DFT results

At the PBE+D3(BJ) level, GaS in P-6m2 (remark: doubtful) shows a mean electron effective mass of 0.45 electron masses.
At the optB88-vdW level, SSe<sub>2</sub>TeZn<sub>4</sub> in Pm shows a mean electron effective mass of 0.09 electron masses.
At the DFT (LDA) level, WMoTe4 in Pmma (remark: doubtful) shows a mean electron effective mass of 0.48 electron masses.
At the DFT-PBEsol level, Ta3NbN4 in C2 (remark: doubtful) shows a mean electron effective mass of 0.49 electron masses.
At the PBE+D3(BJ) level, an atomically thin sheet of rhombohedral tungsten disulfide (4 layers) shows a mean electron effective mass of 0.64 electron masses.
At the DFT (LDA) level, a sheet of rhombohedral Bi2Te3 in R-3m (1 layer) shows a mean electron effective mass of 0.09 electron masses.
At the DFT-PBE level, ordered Mg<sub>0.5</sub>Zn<sub>0.5</sub>Se in P3m1 shows a mean electron effective mass of 0.13 electron masses.
According to DFT-PBE, an atomically thin sheet of S<sub>3</sub>Sb<sub>8</sub>Se<sub>6</sub>Te<sub>3</sub> has a mean electron effective mass of 0.28 electron masses.
According to r²SCAN+D3(BJ), a sheet of SiSSe in P3m1 (2 layers) has a mean electron effective mass of 0.26 electron masses.
At the PBE+D3(BJ) level, an atomically thin sheet of ordered Sb<sub>2</sub>Se<sub>0.5</sub>Te<sub>2.5</sub> in P2/m (3 layers) (remark: doubtful: the gap is so narrow that the bands may be inverted) shows a mean electron effective mass of 0.09 electron masses.
At the DFT-r2SCAN level, BN<sub>2</sub>Sc in Pmc2<sub>1</sub> shows a mean electron effective mass of 1.02 electron masses.
At the DFT-PBE level, AlCu<sub>3</sub>In<sub>2</sub>O<sub>6</sub> in C2/m shows a mean electron effective mass of 0.54 electron masses.